Computed values

| compound | space group | system | theory | remark | formation energy [eV] |
|---|---|---|---|---|---|
| Ca3Pt7Zn2 | C2/m | neutral Pt-site vacancy (7-fold site), 36-atom cell, from the pure elements | r2SCAN+SOC | doubtful: it includes the strain energy of another functional's geometry | 2.0 |
| Rh3Bi2S2 | I213 | neutral S-on-Rh antisite defect, 28-atom cell, from the pure elements | HSE06 | doubtful: it includes the strain energy of another functional's geometry | 2.1 |
| CdO | P63mc | neutral Cd-site vacancy (site 1 of 2), 32-atom cell, O-rich | PBEsol | - | 3.0 |
| Hf2CN | R3m | neutral Hf-site vacancy (next to 1 C and 3 N), 28-atom cell, from the pure elements | r2SCAN+SOC | doubtful: it includes the strain energy of another functional's geometry | 3.9 |
| SnGe2SSe2 | P3m1 | neutral Sn-on-S antisite defect (next to 3 Ge and 3 Sn), 36-atom cell, from the pure elements | PBEsol | doubtful: it relaxed to a cell whose proportions differ from the given one's by over 8% | 1.9 |
| LaY5As6 | C2/m | neutral He in an interstitial position, 36-atom cell, from the pure elements | r²SCAN | - | 1.7 |
| La3B4 | Immm | neutral B vacancy (site 2 of 2), 35-atom cell, B-rich | PET-OMAD-S (machine-learned potential) | - | 2.4 |
| Ta2TiC2Si | I4mm | neutral Ta-site vacancy (5-fold site), 30-atom cell, from the pure elements | r2SCAN+SOC | - | 7.6 |